Simulation summary

According to HSEsol+SOC, As2 C2 Ti3 W1 (P3m1, trigonal) has a density of states within about 0.2 eV of the Fermi energy of 0.171 states/eV per atom.

According to DFT-HSE06, Hf2 Mg1 Zr1 (P4mm, tetragonal) has a density of states within about 0.2 eV of the Fermi energy of 0.810 states/eV per atom and an average Fermi velocity of 2.829 10⁵ m/s.

At the DFT-PBEsol level, CaYIr4 (F-43m) (+3% biaxial strain in the (001) plane, other dimensions held) shows a density of states within about 0.2 eV of the Fermi energy of 0.932 states/eV per atom, a strain-induced change in total energy of 40.06 meV atom⁻¹ and a mean in-plane normal stress in the tension-positive convention of 11.35 GPa.

At the TPSS level, D019 MoIr3 (-0.75% biaxial strain in the (0001) plane) shows a density of states within about 0.2 eV of the Fermi energy of 0.589 states/eV per atom.

According to DFT-HSE06, Al1 Pd1 Te4 (C2/m, monoclinic) has a density of states within about 0.2 eV of the Fermi energy of 0.348 states/eV per atom.

According to DFT-PBEsol, Cu1 Ge1 Zr2 (P4/mmm, tetragonal) (on the lattice of Ti2CuGe) has a density of states within about 0.2 eV of the Fermi energy of 0.672 states/eV per atom.

At the DFT-r2SCAN level, Au1 Ge2 La1 Pd1 (I-4m2, tetragonal) shows a density of states within about 0.2 eV of the Fermi energy of 0.358 states/eV per atom, a direction-averaged ωp of 5.374 eV, an intraband plasma energy for polarisation parallel to the basal plane of 4.777 eV, a ħω_p,c of 6.403 eV, an orientation-averaged ρλ product of 13.67 10⁻¹⁶ Ω m² and a ρ0λ within the basal plane of 17.04 10⁻¹⁶ Ω m².

At the WC level, Mg1 Pd1 Pt6 (Fm-3m, cubic) (remark: doubtful) shows a density of states within about 0.2 eV of the Fermi energy of 1.016 states/eV per atom.

At the DFT-PBEsol level, CeFeGe3 (I4mm) (+2% uniaxial strain along [001], other dimensions held) (remark: doubtful: the average over energy may be far from the value at the Fermi level itself, and can even change the other way) shows a density of states within about 0.2 eV of the Fermi energy of 1.141 states/eV per atom.

At the DFT-PBEsol level, Al5 Ti1 (C2/m, monoclinic) (on the lattice of NiAl5) shows a density of states within about 0.2 eV of the Fermi energy of 0.705 states/eV per atom.

According to DFT-r2SCAN, Al1 Ni2 Zr1 (Fm-3m, cubic) has a density of states within about 0.2 eV of the Fermi energy of 0.771 states/eV per atom, an average Fermi velocity of 3.482 10⁵ m/s, a direction-averaged ωp of 4.516 eV and an orientation-averaged ρλ product of 9.605 10⁻¹⁶ Ω m².

At the DFT-PBEsol level, LaLuNiCu (Amm2) shows a density of states within about 0.2 eV of the Fermi energy of 0.773 states/eV per atom, an average Fermi velocity of 3.260 10⁵ m/s, a Hill shear modulus of 22.90 GPa, a modulus of elasticity (Hill average) of 61.81 GPa, a direction-averaged ωp of 3.869 eV and an orientation-averaged ρλ product of 12.76 10⁻¹⁶ Ω m².